Calculated properties

| Crystal | Space group | Functional | Formation energy from the elements [eV/atom] |
|---|---|---|---|
| trigonal BaGe$_4$O$_9$ | P321 | DFT (r2SCAN) | -2.10 |